Simulation summary

Formula  Functional  Zr-H distance (new bond in the first product) [Å]  Zr-H Mayer bond order (new bond in the first product)  Hirshfeld charge on the Zr in the first product [e]  Si-N distance (new bond in the second product) [Å]  Si-N Mayer bond order (new bond in the second product)  Hirshfeld charge on the Si at the reaction site in the second product [e]
gas-phase ligand exchange Zr(N(CH$_3$)$_2$)4 + Si$_2$H$_6$ → ZrH(N(CH$_3$)$_2$)3 + CH$_3$N(CH$_3$)SiH$_2$SiH$_3$  ωB97X-D3(BJ)  1.90  0.96  0.57  1.72  1.12  0.26